DFT results

DFT-PBEsol run on a single Ir adatom on Cu(111) under 3% of biaxial compression (remark: not checked against measurements) finished: Ed (hopping, easiest direction) = 0.107 eV
r2SCAN+rVV10 run on single Ru adatom on Rh_1ML/Ru(0001) (pseudomorphic) (remark: not checked against measurements; the added element's arrangement is assumed) finished: Ed (hopping, easiest direction) = 0.198 eV